Calculated properties

When Cs₂NiSe₆ (No. 12) is calculated with r²SCAN+rVV10, the mass per unit volume is 4.63 g cm⁻³, the energy relative to the most stable decomposition products is 149 meV/atom and the cohesive energy Ec is 3.06 eV atom⁻¹.
We ran PBE on MoRu₅H₂ (No. 8) and found that its G is 177 GPa and its elastic modulus is 443 GPa.
We ran PBE on GdCr₂B₆ (No. 71) and found that its incompressibility is 232 GPa.
When Fe₈Rh₁₁ (No. 139) is calculated with r2SCAN, the maximum atomic magnetic moment μ_max is 3.44 Bohr magnetons, the net magnetization is 1.77 T, the magnitude of the spin polarization at the Fermi level is 69 % and the energy advantage of parallel spin alignment over the best alternative arrangement is 6 meV per magnetic atom.